PET-OMat-S (machine-learned potential) run on TiPtCu2 (P4/mmm) finished: shear modulus (Hill average) = 33.76 GPa, Young's modulus (Hill average) = 94.26 GPa, elastic constant C11 = 189.8 GPa, elastic constant C12 = 163.1 GPa, elastic constant C13 = 122.7 GPa, elastic constant C33 = 178.5 GPa
SevenNet-l3i5 (machine-learned potential) run on Hf2Zr2C (P-3m1) finished: shear modulus (Hill average) = 40.76 GPa, Young's modulus (Hill average) = 107.7 GPa, elastic constant C11 = 165.3 GPa, elastic constant C12 = 73.92 GPa, elastic constant C13 = 68.57 GPa, elastic constant C33 = 151.7 GPa
PET-OMat-S (machine-learned potential) run on GaAl2As2Bi (Cm) finished: shear modulus (Hill average) = 32.47 GPa, Young's modulus (Hill average) = 81.08 GPa, Poisson's ratio (Hill average) = 0.248, longitudinal speed of sound in a polycrystal = 4.395 km/s, transverse speed of sound in a polycrystal = 2.542 km/s, elastic Debye temperature = 281.5 K
PET-OMat-S+D3(BJ) (machine-learned potential) run on Ba2SeH2 (I4/mmm) finished: shear modulus (Hill average) = 15.88 GPa, Young's modulus (Hill average) = 41.56 GPa, elastic constant C11 = 76.35 GPa, elastic constant C12 = 17.17 GPa, elastic constant C13 = 20.80 GPa, elastic constant C33 = 57.51 GPa
SevenNet-0 (machine-learned potential) run on BaPdO3 (P6_322) finished: shear modulus (Hill average) = 26.51 GPa, Young's modulus (Hill average) = 71.52 GPa, elastic constant C11 = 108.5 GPa, elastic constant C12 = 66.84 GPa, elastic constant C13 = 58.82 GPa, elastic constant C33 = 123.5 GPa
PET-OMat-S (machine-learned potential) run on NiZnGa (Amm2) finished: shear modulus (Hill average) = 49.70 GPa, Young's modulus (Hill average) = 128.1 GPa, Poisson's ratio (Hill average) = 0.289, longitudinal speed of sound in a polycrystal = 4.882 km/s, transverse speed of sound in a polycrystal = 2.660 km/s, elastic Debye temperature = 356.1 K
PBEsol run on In2TeS5 (P1) finished: shear modulus (Hill average) = 9.81 GPa, Young's modulus (Hill average) = 25.12 GPa, Poisson's ratio (Hill average) = 0.281, longitudinal speed of sound in a polycrystal = 2.878 km/s, transverse speed of sound in a polycrystal = 1.589 km/s, elastic Debye temperature = 174.3 K
MACE-MPA-0 (machine-learned potential) run on CaLa2TiO6 (C2/m) finished: shear modulus (Hill average) = 50.16 GPa, Young's modulus (Hill average) = 133.3 GPa, Poisson's ratio (Hill average) = 0.329, longitudinal speed of sound in a polycrystal = 5.968 km/s, transverse speed of sound in a polycrystal = 3.011 km/s, elastic Debye temperature = 418.5 K
PET-OMAD-S+D3(BJ) (machine-learned potential) run on Al3AsSb2 (I-4m2) finished: shear modulus (Hill average) = 30.24 GPa, Young's modulus (Hill average) = 77.72 GPa, elastic constant C11 = 107.0 GPa, elastic constant C12 = 27.63 GPa, elastic constant C13 = 46.69 GPa, elastic constant C33 = 86.17 GPa
PBEsol run on Hg6S5Se (P31m) finished: shear modulus (Hill average) = 15.26 GPa, Young's modulus (Hill average) = 42.10 GPa, elastic constant C11 = 79.98 GPa, elastic constant C12 = 51.27 GPa, elastic constant C13 = 42.61 GPa, elastic constant C33 = 91.00 GPa
PBEsol run on Rb2HfBr4I2 (C2/m) finished: shear modulus (Hill average) = 3.07 GPa, Young's modulus (Hill average) = 8.36 GPa, Poisson's ratio (Hill average) = 0.361, longitudinal speed of sound in a polycrystal = 1.739 km/s, transverse speed of sound in a polycrystal = 0.810 km/s
PET-OMat-S+D3(BJ) (machine-learned potential) run on SrAg2GeS3Se (P1) finished: shear modulus (Hill average) = 18.35 GPa, Young's modulus (Hill average) = 48.81 GPa, Poisson's ratio (Hill average) = 0.330, longitudinal speed of sound in a polycrystal = 3.779 km/s, transverse speed of sound in a polycrystal = 1.904 km/s, elastic Debye temperature = 224.8 K
MACE-MPA-0 (machine-learned potential) run on La2AgP2O (C2/m) finished: shear modulus (Hill average) = 31.26 GPa, Young's modulus (Hill average) = 82.45 GPa, Poisson's ratio (Hill average) = 0.319, longitudinal speed of sound in a polycrystal = 4.403 km/s, transverse speed of sound in a polycrystal = 2.270 km/s, elastic Debye temperature = 273.6 K
PET-OMAD-S (machine-learned potential) run on Sr3As2P (P-62m) finished: shear modulus (Hill average) = 24.63 GPa, Young's modulus (Hill average) = 61.95 GPa, elastic constant C11 = 71.82 GPa, elastic constant C12 = 30.40 GPa, elastic constant C13 = 26.82 GPa, elastic constant C33 = 71.70 GPa
PET-OMat-S (machine-learned potential) run on copper germanium selenide (P31m) finished: shear modulus (Hill average) = 14.27 GPa, Young's modulus (Hill average) = 39.59 GPa, elastic constant C11 = 78.68 GPa, elastic constant C12 = 58.37 GPa, elastic constant C13 = 37.54 GPa, elastic constant C33 = 100.8 GPa
PET-OMat-S (machine-learned potential) run on ZrVO4 (Pc) finished: shear modulus (Hill average) = 83.51 GPa, Young's modulus (Hill average) = 218.7 GPa, Poisson's ratio (Hill average) = 0.309, longitudinal speed of sound in a polycrystal = 7.665 km/s, transverse speed of sound in a polycrystal = 4.028 km/s, elastic Debye temperature = 601.5 K